Computed values

According to an estimate of the branch point (r2SCAN+rVV10), TeO$_{3}$ (tellurium(VI) oxide) [Cmcm, orthorhombic] has a charge neutrality level (CNL) measured from the top of the valence band of 2.98 eV.
According to an estimate of the branch point (r2SCAN+rVV10), Tl$_{2}$BeIn$_{4}$F$_{8}$ [P-4n2, tetragonal] has a charge neutrality level (CNL) measured from the top of the valence band of 0.03 eV.
At the an estimate of the branch point (r2SCAN+rVV10) level, Hg4Al6Te13 [I-43m] shows a charge neutrality level (CNL) measured from the top of the valence band of 0.74 eV.
According to an estimate of the branch point (r2SCAN+rVV10), ordered InBr$_{0.5}$Cl$_{0.5}$ [Pmc2$_{1}$, orthorhombic] has a charge neutrality level (CNL) measured from the top of the valence band of 0.26 eV.
At the an estimate of the branch point (r2SCAN) level, ordered In$_{0.8}$Ga$_{0.2}$N [P2$_{1}$, monoclinic] shows a charge neutrality level (CNL) measured from the top of the valence band of 1.39 eV.
At the an estimate of the branch point (r2SCAN+rVV10) level, Cd$_{3}$TeS$_{2}$ [Fdd2, orthorhombic] shows a charge neutrality level (CNL) measured from the top of the valence band of 1.11 eV.
At the an estimate of the branch point (r2SCAN) level, Cd$_{2}$GeON$_{2}$ [Cc, monoclinic] shows a charge neutrality level (CNL) measured from the top of the valence band of 1.60 eV.
According to an estimate of the branch point (r2SCAN+rVV10), Mg$_{3}$Al$_{2}$SnTe$_{8}$ [P-4, tetragonal] has a charge neutrality level (CNL) measured from the top of the valence band of 0.85 eV.
According to an estimate of the branch point (r2SCAN), ZnIn$_{2}$SnN$_{4}$ [Pmn2$_{1}$, orthorhombic] has a charge neutrality level (CNL) measured from the top of the valence band of 1.32 eV.
At the an estimate of the branch point (r2SCAN) level, PbHg$_{3}$CdZn$_{4}$Sn$_{3}$O$_{16}$ [P2, monoclinic] shows a charge neutrality level (CNL) measured from the top of the valence band of 1.83 eV.
At the an estimate of the branch point (r2SCAN) level, rutile germanium(IV) oxide [P4$_{2}$/mnm, tetragonal] shows a charge neutrality level (CNL) measured from the top of the valence band of 2.79 eV.
At the an estimate of the branch point (r2SCAN) level, CdIn$_{3}$GeN$_{5}$ [C222$_{1}$, orthorhombic] shows a charge neutrality level (CNL) measured from the top of the valence band of 1.30 eV.